Formula, Symmetry, System, Theory, Remark, Result
orthorhombic FeNiB2(010) surface, No. 31, 15.3 Å thick, GGA-PBE, -, calculated band gap 0.00 eV
NbSiC2, P3m1, "P substituting for Si (site 1 of 3), 1 in 9", r²SCAN, -, DOS near E_F (about ±0.4 eV) 0.346 states/eV per atom
L12 Au3Ag(111) surface, -, 9.4 Å thick, GGA-PBEsol, doubtful, DOS near E_F (about ±0.2 eV) 0.257 states/eV per atom
trigonal HfZr3S8, No. 164, "nanosheet, 2-layer", PET-OMat-S+D3(BJ) (machine-learned potential), -, cleavage energy 0.43 J/m2